DFT results

We ran DD-PBE0 on HSE06 geometries on Ag on Si's site next to interstitial H in diamond cubic Si (space group Fd-3m) (charge 0, spin 1, about C3v symmetry, nucleus: Si with 4 Si at 2.33 to 2.36 Å, 2.33 Å from the atom with the most spin, mean of 6 alike) (remark: not fully relaxed; the isotropic part lacks core polarization) and found that its ²⁹Si isotropic hyperfine coupling constant is -1.29 MHz and its ²⁹Si anisotropic hyperfine parameter b (with A∥ = a + 2b) is -1.56 MHz.
We ran DD-PBE0 on HSE06 geometries on an Al-on-Si substitution complexed with an Al-on-Si substitution in 4H-silicon carbide (4H polytype, charge 0, spin 1, on the quasi-cubic site of Si and the quasi-cubic site of Si, about Cs symmetry, nucleus: Si with 4 C at 1.84 to 1.89 Å, 1.84 Å from the atom with the most spin) (remark: the ground state is unsure; probably depends on the cell's size; the isotropic part lacks core polarization) and found that its ²⁹Si isotropic hyperfine coupling constant is 12.5 MHz and its ²⁹Si anisotropic hyperfine parameter b (with A∥ = a + 2b) is -0.69 MHz.
When an Al-on-Si substitution complexed with a Ga-on-Si substitution in α-quartz silicon dioxide (space group P3_221) (charge -1, spin 1/2, about C1 symmetry, nucleus: Si with 4 O at 1.58 to 1.62 Å, 3.4 Å from the atom with the most spin) is calculated with r2SCAN on HSE06 geometries (remark: the isotropic part lacks core polarization), the ²⁹Si isotropic hyperfine coupling constant is 1.64 MHz and the ²⁹Si anisotropic hyperfine parameter b (with A∥ = a + 2b) is -0.37 MHz.
We ran DFT-HSE06 on a N-on-O substitution complexed with a Si-on-Al substitution in corundum (aluminum oxide) (charge +1, spin 1/2, about C1 symmetry, nucleus: Si with 5 O at 1.77 to 1.91 Å and 1 N at 1.80 Å, part of the defect, 1.8 Å from the atom with the most spin) (remark: the isotropic part lacks core polarization) and found that its ²⁹Si isotropic hyperfine coupling constant is 34.2 MHz and its ²⁹Si anisotropic hyperfine parameter b (with A∥ = a + 2b) is -0.33 MHz.
When Ag on Si's site in β-Si3N4 (space group P63/m) (charge -1, spin 1, about Cs symmetry, nucleus: Si with 4 N at 1.67 to 1.74 Å, 3.2 Å from the atom with the most spin) is calculated with DD-PBE0 on HSE06 geometries (remark: the isotropic part lacks core polarization), the ²⁹Si isotropic hyperfine coupling constant is 5.68 MHz and the ²⁹Si anisotropic hyperfine parameter b (with A∥ = a + 2b) is -0.99 MHz.
We ran PBEsol on HSE06 geometries on Sc on Hf's site in HfSiO4 (space group I41/amd) (charge 0, spin 1/2, about C1 symmetry, nucleus: Si with 4 O at 1.59 to 1.67 Å, 1.67 Å from the atom with the most spin) (remark: a lower, rearranged state exists; the isotropic part lacks core polarization) and found that its ²⁹Si isotropic hyperfine coupling constant is 16.8 MHz and its ²⁹Si anisotropic hyperfine parameter b (with A∥ = a + 2b) is -0.45 MHz.
We ran DD-PBE0 on HSE06 geometries on an O-on-As substitution complexed with a Si-on-As substitution in ZB gallium(III) arsenide (charge -1, spin 1/2, about C1 symmetry, nucleus: Si with 4 Ga at 2.37 to 2.42 Å, part of the defect, 4.53 Å from the atom with the most spin) (remark: this charge is never the stable one; rough, as it's sensitive to the k-mesh; the isotropic part lacks core polarization) and found that its ²⁹Si isotropic hyperfine coupling constant is -4.40 MHz and its ²⁹Si anisotropic hyperfine parameter b (with A∥ = a + 2b) is -1.07 MHz.
When Co on Si's site in Si2N2O (space group Cmc21) (charge -1, spin 2, about C1 symmetry, nucleus: Si with 1 O at 1.63 Å and 3 N at 1.68 to 1.74 Å, 3.06 Å from the atom with the most spin) is calculated with DD-PBE0 on HSE06 geometries (remark: the isotropic part lacks core polarization), the ²⁹Si isotropic hyperfine coupling constant is -1.98 MHz and the ²⁹Si anisotropic hyperfine parameter b (with A∥ = a + 2b) is -0.57 MHz.
We ran PBEsol on HSE06 geometries on Fe on Si's site in zinc-blende SiGe (space group F-43m) (an ordered alloy, charge 0, spin 2, about C3v symmetry, nucleus: Si with 4 Ge at 2.40 to 2.42 Å, 3.88 Å from the atom with the most spin, mean of 3 alike) (remark: not a gapped ground state in this method; the isotropic part lacks core polarization) and found that its ²⁹Si isotropic hyperfine coupling constant is -3.67 MHz and its ²⁹Si anisotropic hyperfine parameter b (with A∥ = a + 2b) is -0.38 MHz.
When a Si-on-Hf substitution complexed with a Si-on-Hf substitution in polar orthorhombic hafnia (space group Pca2_1) (charge +1, spin 1/2, about C1 symmetry, nucleus: Si with 4 O at 1.64 to 1.67 Å, part of the defect, 2.84 Å from the atom with the most spin) is calculated with DD-PBE0 on HSE06 geometries (remark: a lower, rearranged state exists; the electron may be partly the host's own; the isotropic part lacks core polarization), the ²⁹Si isotropic hyperfine coupling constant is 3.25 MHz and the ²⁹Si anisotropic hyperfine parameter b (with A∥ = a + 2b) is -0.33 MHz.